{"compound": "Pt6SnPb5", "space_group": "R32", "system": "-1.5% biaxial strain in the (0001) plane", "method": "PET-MAD-S 1.6 (machine-learned potential)", "remark": "without LO-TO splitting", "highest phonon wavenumber at q = 0 (without LO–TO splitting) [cm^-1]": 165}
{"compound": "Hf2TaSe4Te2", "space_group": "P3m1", "system": "+1% uniaxial strain along [1-100]", "method": "vdW-DF-cx", "density of electronic states g(E) within roughly 0.2 eV on either side of the Fermi level [states/eV per atom]": 0.380}
{"compound": "α-Ga2O3", "system": "+3% biaxial strain in the (10-10) plane, other dimensions held", "method": "HSE06 hybrid DFT", "calculated minimum direct energy gap [eV]": 4.025, "expt.": "unstrained Ga2O3 (corundum, R-3c): smallest direct gap = 5.32 eV"}
{"compound": "YGe3", "space_group": "Cmcm", "method": "r2SCAN meta-GGA", "first-shell Y bond distance (max.) [Å]": 3.263}
{"compound": "Mg4PtCu", "space_group": "I422", "method": "TM", "remark": "doubtful", "density of electronic states g(E) within roughly 0.2 eV on either side of the Fermi level [states/eV per atom]": 0.430}
{"compound": "ZrW2Si2", "space_group": "P4/mbm", "system": "on the lattice of ZrTa2Si2", "method": "r2SCAN meta-GGA", "density of electronic states g(E) within roughly 0.2 eV on either side of the Fermi level [states/eV per atom]": 0.582}
{"compound": "Ag2BrCl3", "space_group": "Pm", "method": "v2-sregTM", "density of electronic states g(E) within roughly 0.4 eV on either side of the Fermi level [states/eV per atom]": 0.655}
{"compound": "AcF2I", "space_group": "P-3m1", "system": "-2.4% uniaxial strain along [1-100]", "method": "r2SCAN+D3(BJ)", "volume [Å^3/atom]": 23.9}
{"compound": "Sr2BaIn", "space_group": "P4mm", "system": "on the lattice of Sr2BaAl", "method": "r2SCAN meta-GGA", "calculated energy gap [eV]": 0.00}
{"compound": "Ga3AlPAs3", "space_group": "R3m", "system": "-2.4% biaxial strain in the (11-20) plane", "method": "r2SCAN meta-GGA", "remark": "without LO-TO splitting", "highest phonon wavenumber at q = 0 (without LO–TO splitting) [cm^-1]": 402}
{"compound": "SrAg5Zn", "space_group": "I-4m2", "method": "AM05", "density of electronic states g(E) within roughly 0.2 eV on either side of the Fermi level [states/eV per atom]": 0.408}
{"compound": "GaAl4PSb4", "space_group": "R3m", "method": "r2SCAN+SOC", "volume [Å^3/atom]": 27.4}
{"compound": "AgCuHfSe3", "space_group": "Cmcm", "method": "HSE03", "calculated energy gap [eV]": 0.81}
{"compound": "Ge2Al3GaO8", "space_group": "P1", "method": "GGA-PBEsol", "static dielectric constant ε_0": 9.0}
{"compound": "Cs2MgPbSe4", "space_group": "I-42m", "system": "on the lattice of Cs2MgPbTe4", "method": "GGA-PBEsol", "min. optical phonon freq. at Γ (imag. as negative) [cm^-1]": 16.10}
{"compound": "YScInN3", "space_group": "Imm2", "method": "GGA-PBEsol", "enthalpy of formation [eV atom⁻¹]": -1.24}